Calculated properties

- SnCl4 adsorbate on a hydroxylated TiO2(001) anatase surface with a terminal OH coverage of 4.7 per nm², associative (non-dissociative) adsorption at 0.78 nm⁻²: ωB97M-V//r2SCAN+rVV10 (remark: not checked against measurements; the real surface's reconstruction is left out) adsorption energy (negative if bound) -0.80 eV